Simulation summary

With r2SCAN+rVV10, we obtain for a top Ti atom (originally bonded to 5 O) carrying 3 OiPr (the surface has 3 H on its O atoms) on bare rutile TiO2(110) (1.15 nm² cell) (remark: a state may be metastable; sensitive to the slab's thickness) a Bader atomic charge of Ti of 2.31 e, a total Bader charge of the ligands of -1.55 e, a Ti atom outward displacement of 2.33 Å, a shortest Ti–surface bond length of 2.01 Å and a number of unbroken bonds between the Ti atom and the surface of 3.

Calculations on the titanium interstitial in Al₇BN₈ (space group Cm) (alloy with an ordered atomic arrangement) with r²SCAN yield a titanium Bader net charge at a total defect charge of +4 of 2.00 e, a titanium Bader net charge at a total defect charge of 0 of 1.65 e, a titanium Bader net charge at a total defect charge of -1 of 1.65 e and a titanium Bader net charge at a total defect charge of -2 of 1.65 e.